Computed values

MgCp2 adsorbed on bare cubic TaN(100), distorted, coverage 0.65 per nm², intact / r2SCAN+rVV10 (remark: partly dissociated, with a bond stretched by over 18%; the thin slab distorts; the surface is metastable, as it has a lower form) / shortest bond length between an C atom of the adsorbate and an Ta atom of the surface: 2.28 Å / largest change in Mg-C bond length on adsorption: 1.990 Å / largest Δd(C-C) on adsorption: 0.209 Å / largest change in C-H bond length on adsorption: 0.033 Å